With r²SCAN+rVV10, we obtain for the Pm-3m LaMg(100)/C2/m As$_{2}$Te$_{3}$(100) interface (remark: this method failed a lab check: work of separation) a work of separation of 3.12 J/m^2.

Calculations on a film of I4/mcm SrS$_{2}$(112) on I-42d AgGaS$_{2}$(101) with r²SCAN+rVV10 with HSE06 band edges yield a valence band discontinuity ΔE$_{v}$ (positive if higher in SrS$_{2}$) of 0.54 eV and a conduction band discontinuity ΔE$_{c}$ (positive if higher in SrS$_{2}$) of 0.65 eV.

With r²SCAN with HSE06's opening, we obtain for SiO$_{2}$(amorphous)/HfO$_{2}$(largely crystalline) with a layer of LuO_x (remark: a learned potential made the glass) a calculated slab band-gap energy of 4.986 eV.

Calculations on Ge(111)/NiGe(101) heterointerface with Sb atoms occupying Ge sites (1.79×10¹⁴ cm⁻²) with HSE06 hybrid DFT (remark: a coarse k-mesh; an idealized interface; the same calculation in r2SCAN failed its lab check) yield an n-type SBH modulation by the interfacial dopant, relative to the undoped contact of 0.08 eV.

Calculations on As_Si substitutional impurity at the PtSi(001)∥Si(001) interface (0.84×10¹⁴ cm⁻²) with r2SCAN meta-GGA (remark: a nearly equal site gives another shift; the reference site may not be converged; an idealized interface; this method failed its lab check) yield an impurity energy at the interface relative to the Si interior of -0.82 eV, a segregation energy from bulk PtSi of -1.74 eV and a partition energy ΔE$_{part}$ (PtSi − Si) of 0.91 eV.

With r²SCAN+rVV10, we obtain for Pnnm CuSe2(010) on Fd-3m Ca2Nb2O7(110) (remark: this method failed a lab check: work of separation) a work of separation of 0.48 J/m^2.

Calculations on Fm-3m ZrO2(111) on Pnma BaCO3(001) with r²SCAN+rVV10 yield a work of separation of 0.34 J/m^2, a minimum interfacial distance of 2.68 Å and an interface dipole barrier of 0.62 eV.

With HSE06 + spin-orbit coupling, we obtain for the junction between InP and In$_{x}$Al$_{1-x}$As (x = 0.625) (substrate: InP(110)) a conduction band discontinuity ΔE$_{c}$ (positive if higher in In$_{0.625}$Al$_{0.375}$As) of 0.075 eV, a valence band discontinuity ΔE$_{v}$ (positive if higher in InP) of -0.297 eV, a calculated E$_{g}$(InP) of 1.384 eV and a calculated E$_{g}$(In$_{0.625}$Al$_{0.375}$As) of 1.162 eV.